Simulation summary

Ag2CuAuPd2Sn2 [Pm], 1 + 1 superlattice by MACE-MPA-0 (machine-learned potential) (remark: doubtful: it relaxed to a cell whose proportions differ from the given one's by over 8%) → volume 17.6 Å³ per atom
InGaS2, sheet, two layers, turned 180°, S over In by HSE06@PBE (remark: doubtful) → electron affinity 4.63 eV
SnZnTe2, 2D sheet, two layers, parallel, Te over a hollow by r2SCAN+D3(BJ) (remark: doubtful) → ionization potential 5.90 eV
Fe2NiB3 [#63] by r2SCAN → net magnetic moment 0.42 μB per atom
Ni3SeS [#146], 1 + 1 superlattice by r2SCAN → density of states within about 0.4 eV of the Fermi level 0.449 states/eV per atom
ordered Ga0.5Al0.5N [#31] by PBE → lattice constant a 3.172 Å, lattice constant b 5.495 Å, lattice constant c 5.136 Å, density 4.627 g/cm³, mean distance to the nearest neighbour 1.915 Å, mean distance from Ga to its 4 nearest neighbours 1.965 Å
HfTiZr2N4 [Pmm2], 1 + 1 superlattice by MACE-MPA-0 (machine-learned potential) → shear modulus (Hill average) 148.3 GPa, Young's modulus (Hill average) 370.9 GPa, Poisson's ratio (Hill average) 0.250, longitudinal speed of sound in a polycrystal 7.257 km/s, transverse speed of sound in a polycrystal 4.189 km/s, elastic Debye temperature 615.0 K
Ti2Pt2SiGe [#115], 2 + 2 superlattice by PET-OMAD-S+D3(BJ) (machine-learned potential) → formation energy -0.92 eV per atom
LiLaCdSb2 [#47] by r2SCAN → formation energy -0.71 eV per atom
CsSnClIBr [#47], 1 + 1 superlattice by WC → theoretical band gap 1.29 eV
WTe2, 2D sheet, two layers, turned 180°, Te over a hollow by PBEsol → electron affinity 3.67 eV
BaAgBi [#194] by PET-OMAD-S (machine-learned potential) → shear modulus (Hill average) 22.60 GPa, Young's modulus (Hill average) 55.99 GPa, elastic constant C11 87.31 GPa, elastic constant C12 28.93 GPa, elastic constant C13 19.95 GPa, elastic constant C33 38.60 GPa